First-principles data

Ti2NbRu3, film with its surfaces parallel to the (110) planes, about 9 Å thick ({110} on the underlying cubic axes), with Ir for the outermost Ru / hybrid DFT (HSE06) / calculated electronic band gap 0.00 eV